compound & theory & result \\
\hline
Cu with 0.12% Nb, 200 nm grains and Σ5(100) twist boundaries & PBE with saddles & solute concentration in the grain interior 0.085 at%; segregation energy (E$_{segr}$) -0.620 eV; log10 lifetime (h) 3.96 \\
Cu(0.12% In) alloy with 200 nm grains separated by Σ5(100) twist boundaries & PBE segregation energy in McLean's isotherm & solute concentration in the grain interior 0.084 at% \\
0.15% In-doped Ag with 25 nm grains and Σ5(310) GBs & PBE segregation energy in McLean's isotherm & solute concentration in the grain interior 0.071 at% \\
0.41% Zr-doped Cu with 30 nm grains and Σ5(310) GBs & PBE segregation energy in McLean's isotherm & solute concentration in the grain interior 0.027 at% \\
0.09% Zr-doped Cu with 200 nm grains and Σ5(310) GBs & PBE segregation energy in McLean's isotherm & solute concentration in the grain interior 0.033 at% \\